DFT results

When the recoil ejection of CH3 from the surface of amorphous SiO2 with 4.1 Si-CH3 per nm² (kick along the outward normal to the group CH3 as a whole, which has 1 C-Si bond to the surface and whose C lies 0.82 Å below the highest atom, 1.45 nm² cell at 0 K, one trajectory after a recoil of 4.993 eV) is calculated with r2SCAN molecular dynamics (remark: a learned potential made the glass), the sum of the sphere-projected local magnetic moments on the CH3 at 6.85 fs is 0.00 μ_B, the sum of the sphere-projected local magnetic moments on the CH3 at 14.71 fs is 0.00 μ_B, the sum of the sphere-projected local magnetic moments on the CH3 at 26.71 fs is 0.30 μ_B and the sum of the sphere-projected local magnetic moments on the CH3 at 43.21 fs is 0.40 μ_B.